PBE0-D3(BJ) on r²SCAN+rVV10 geometries predicts that one HCl molecule in porous OSG (SiCOH) with CH3/Si = 2/3 (Si27C18O45H54 cell) (remark: not checked against measurements; the glass is a bond-switching model) has a solution energy at the lowest site (from the free gas, negative if bound, median over 5 cells) of -0.43 eV.